DFT results

Formula & Space group & Functional & Remark & Result \\
\hline
PrMnGe & P4/nmm & DFT-r2SCAN & 4f moments left out & net magnetic moment μ 0.0 μB per atom \\
LiZnP & F-43m & NEVPT2 & - & E(⁴T_1(F)) of Co²⁺ 0.831 eV; d–d excitation energy to the ⁴T_1(P) state of Co(II) 2.30 eV \\